Computed values

| Compound | Case | Theory | Remark | Stable charge from the valence band maximum to the conduction band minimum of GaAs [e] |
|---|---|---|---|---|
| Ga dangling bond (backed by two As and one O) with added Cl near the interface of Al2O3 on Ga-terminated GaAs(001) | 0.5 Å into the GaAs from interface 2, the lower cation-terminated (001) face of GaAs against Al2O3 | HSE06 hybrid DFT | one site in one model; shallow levels aren't counted; a lower structure may be missing | 0.00 |